Calculated properties

* ZrO₂:Be (Pca2₁, 3.12% cation-site substitution, 1.56% of O sites vacant for charge balance), 0% biaxial strain relative to the polar phase's (001) plane, lowest-energy orientation for this phase, one Zr₃₁BeO₆₃ SQS cell: r²SCAN+rVV10 mean Bader charge on Be atoms 1.76 e, mean Bader charge on Zr atoms 2.69 e, mean Bader charge on O atoms -1.35 e